Computed values

LuAcWO6 (P21/m, monoclinic); DFT-r2SCAN; E_f -3.27 eV per atom
Hg2AuS2F (C2, monoclinic); r2SCAN+D4; E_f -0.58 eV per atom